EAM (force field) gives CoPd$_{2}$Ni (P3m1) an elastic stiffness coefficient c$_{44}$ of 43.48 GPa, an isotropic Poisson ratio (VRH) of 0.357, a longitudinal acoustic velocity (polycrystalline average) of 4.766 km/s, a transverse elastic wave velocity in the polycrystal of 2.247 km/s and a θ$_{D}$^el of 318.9 K.
MACE-MPA-0 (machine-learned potential) predicts that Pb$_{2}$SnS$_{4}$ (Ama2) has a volume of 27.7 A^3/atom.
PBE predicts that CaZrP$_{2}$ (R$\bar{3}$m) has a volume of 21.2 A^3/atom.
PBEsol gives AgCuSnSe$_{3}$ (Cm) an a-axis lattice constant of 13.60 Å, a unit-cell edge length b of 4.146 Å, a cell parameter along the c axis of 5.825 Å, a ρ$_{calc}$ of 5.883 g/cc, a mean distance to the closest neighbouring atom of 2.448 Å and a conventional unit cell angle β of 115.1 °.
PBEsol gives ordered Ga$_{0.5}$Al$_{0.5}$N (P3m1) (P3m1 ordering, 38% unlike pairs) a ρ$_{calc}$ of 4.742 g/cc, a mean distance to the closest neighbouring atom of 1.910 Å, an a-axis lattice constant of 3.146 Å and a cell parameter along the c axis of 20.37 Å.
r2SCAN predicts that H$_{3}$Cu$_{2}$O$_{3}$Cl (R$\bar{3}$m) has an electronic DOS in a window of about ±0.4 eV centered on the Fermi energy of 0.415 states/eV per atom.
PBE+U gives GdAg3Al7 (R-3c) a largest atomic spin magnetic moment of 6.930 Bohr magnetons.
PET-OMat-S (machine-learned potential) predicts that SnSi$_{5}$ (Imm2) has an incompressibility of 75 GPa.
r2SCAN+D3(BJ) gives In2Ga2Se3Te (P3m1) (+0.75% shear strain between [1-100] and [0001]) a mean distance to the closest neighbouring atom of 2.583 Å, a distance from gallium to the closest atom in its first coordination shell of 2.438 Å and a longest center-to-vertex distance in the Ga coordination polyhedron of 2.636 Å.
PBEsol gives Ga$_{3}$As$_{2}$Sb (P3m1) (remark: doubtful) an elastic stiffness coefficient c$_{13}$ of 30.23 GPa, an elastic stiffness coefficient c$_{33}$ of 127.8 GPa and an elastic stiffness coefficient c$_{44}$ of 33.49 GPa.
rVV10 gives SnTiS2Se2 (P3m1) (-1% biaxial strain in the (0001) plane) (remark: doubtful: the gap is so narrow that the bands may be crossed or inverted) a calculated band gap of 0.02 eV.
r2SCAN gives PbCaFeBiO$_{6}$ (F$\bar{4}$3m) a largest atomic spin magnetic moment of 4.048 Bohr magnetons.
vdW-DF2 gives AlCu (P$\bar{6}$m2) (under biaxial strain of +1.6% in the (0001) plane) an electronic DOS in a window of about ±0.2 eV centered on the Fermi energy of 0.294 states/eV per atom, an E$_{strained}$ − E$_{unstrained}$ of 2.179 meV atom⁻¹ and an average in-plane stress (σ$_{xx}$ + σ$_{yy}$)/2 (tensile > 0) of 1.611 GPa.
PBEsol predicts that ordered Ge$_{0.2}$Si$_{0.8}$ (C2/m) has a volume of 20.5 A^3/atom.
GW (G0W0 from PBE) predicts that A-type Y2O3 (P-3m1) has a calculated minimum direct energy gap of 6.289 eV. Experiment gives Y2O3 (Ia-3) a band gap of 5.6 eV (approximate value).
PBE0 gives Li$_{7}$Mn$_{4}$CoO$_{12}$ (C2) (under biaxial strain of +1% in the (001) plane) (remark: not the ground state) a largest atomic spin magnetic moment of 3.707 Bohr magnetons.